Compound & Symmetry & System & Method & Remark & Defect formation energy of the +3 charge state for E_F at the valence band edge [eV] & Defect formation energy of the +2 charge state for E_F at the valence band edge [eV] & Defect formation energy of the +1 charge state for E_F at the valence band edge [eV] & Defect formation energy of the 0 charge state for E_F at the valence band edge [eV] & Defect formation energy of the -1 charge state for E_F at the valence band edge [eV] & Defect formation energy of the -2 charge state for E_F at the valence band edge [eV] \\
\hline
In3GaP4 & P-43m & In vacancy, in the growth that favours it most & r2SCAN with HSE06 band edges & further charges may be stable & 1.44 & 1.91 & 1.95 & 3.23 & 4.48 & 5.24 \\